Co2ScAl3O8 in P21 by r2SCAN+U -> enthalpy of formation -2.85 eV per atom
AlTaWO6 in Cmmm, no. 65 by r2SCAN+rVV10 -> enthalpy of formation -2.82 eV per atom
Ti2OsPd2 in I4/mmm, no. 139 by r2SCAN -> computed band gap 0.00 eV
ThNbC2 in Pnma, no. 62 by PBEsol -> bulk modulus B0 210 GPa
Mg4Se3Cl2 in Fdd2 by r2SCAN+rVV10 -> enthalpy of formation -1.71 eV per atom
Fe2RhBO6 in Pna21, no. 33 by r2SCAN+U -> computed band gap 1.64 eV
Pb3Zr2TiO12 in Pc, no. 7 by HSE06 -> computed band gap 1.63 eV
In3W4Se11 in P321, no. 150, carriers: holes by HSE06 -> smallest eigenvalue of the HSE06 hole effective mass tensor 0.46 m_0, HSE06 hole effective mass along the heaviest direction 2.23 m_0, assured hole density-of-states effective mass (HSE06) 0.77 m_0, p-type Fermi surface complexity factor calculated with the HSE06 hybrid functional 2.9, assured valence-band Fermi surface complexity factor Nv*K* from HSE06 0.9, smallest HSE06 direct gap between the top two valence bands near the band edge 0.36 eV
MnCrN2 in P4/mmm, neutral N vacancy, N-rich by r2SCAN -> energy of formation 1.50 eV
Nd6Mg22Zr in R3m, no. 160, spin polarization neglected by r2SCAN -> theoretical density 3.30 g/cm³, Fermi-level density of states 0.659 per eV per atom
Ca2DyTaO6 in R3, no. 146 by r2SCAN -> static dielectric constant κ 13.9 [experimental value: Ca(Dy0.5Ta0.5)O3 (alloy, perovskite, P21/c): static permittivity = 30 (ceramic, microwave frequency)]
Lu4Hf3Se12 in C2/m by r2SCAN+D4 -> volume 26.3 A^3/atom
Tl2Ba5Mn5(SO4)12 in P2, no. 3 by r2SCAN+U -> enthalpy of formation -2.05 eV per atom
ZnSc2Se4 spinel by r2SCAN -> high-frequency dielectric constant ε∞ (r2SCAN) 8.05
Fe3CrO6 in I-4m2 by r2SCAN+U -> largest atomic magnetic moment 3.96 μ_B, volume magnetization μ0M 0.00 T, energy by which FM order is favored over the best competing order -198 meV per magnetic atom
Ti2ZnSb3 in C2/m, no. 12 by r2SCAN -> shear modulus 44 GPa, Young's modulus E 113 GPa
KInB2N2 in P-3m1, no. 164 by r2SCAN -> volume 21.7 A^3/atom
La3Co4Si2B2Br in Amm2, no. 38 by PBEsol -> volume 17.1 A^3/atom
CoNiSi in Pnma, no. 62, (210) surface by RPBE -> RPBE adsorption energy of C 2.45 eV, RPBE adsorption energy of O -0.16 eV, RPBE adsorption energy difference E_ads(C) − E_ads(O) 2.61 eV
SrAl2ThO6 in R32 by r2SCAN -> volume 10.7 A^3/atom
Ti2GeO6 in P321, no. 150 by r2SCAN -> bulk modulus B0 226 GPa
Cs2TiW3O12 in R3m by r2SCAN -> theoretical density 6.47 g/cm³, energy above the convex hull of competing phases -9 meV per atom, atomization energy per atom 6.12 eV per atom
sulfur trioxide in P212121, no. 19, (001) surface by r2SCAN -> surface energy per unit area 0.03 J m-2
Sc2TeSe2 in Fddd, no. 70 by r2SCAN+rVV10 -> theoretical density 4.81 g/cm³, energy above the convex hull of competing phases 16 meV per atom, atomization energy per atom 5.05 eV per atom
Zr3Pb2C2 in R-3m by r2SCAN -> theoretical density 8.89 g/cm³, atomization energy per atom 6.11 eV per atom, Fermi-level density of states 0.30 per eV per atom
thulium hafnate in Ama2, no. 40 by r2SCAN -> electronic dielectric constant 4.20, frequency of the softest optical mode at the Brillouin-zone center 56 cm-1, frequency of the highest optical mode at the Γ point (LO–TO splitting included) 828 cm-1
Ba3Hf3O6(BO3)2 in P-62m, no. 189 by r2SCAN -> stabilisation energy of the self-trapped hole relative to the delocalised hole 0.92 eV, energy of the self-trapped hole level above the valence band maximum 2.36 eV
TaVO4 in P2/c, no. 13 by r2SCAN+rVV10 -> enthalpy of formation -2.98 eV per atom
Fe2Ga in Pnma, no. 62 by r2SCAN -> bulk modulus B0 154 GPa
NbFeSi2 in Pbam, no. 55 by r2SCAN -> bulk modulus B0 179 GPa
Na2Pd5AlI2Br2 in I4/mmm by r2SCAN -> volume 23.7 A^3/atom
ZnNb5S12 in P2/c, no. 13, (001) surface by r2SCAN+rVV10 -> surface energy per unit area 0.15 J m-2